{"compound": "Na3LiB4C4", "space_group": "P-6m2", "method": "GAM", "shear modulus (Hill average) [GPa]": 108.9, "Young's modulus (Hill average) [GPa]": 258.3, "elastic constant C11 [GPa]": 517.9, "elastic constant C12 [GPa]": 66.42, "elastic constant C13 [GPa]": -2.24, "elastic constant C33 [GPa]": 211.9}